First-principles data

Crystal; Symmetry; Method; Computed E_g [eV]
Bi2HfO4Br2; I4/mmm; r²SCANh; 3.27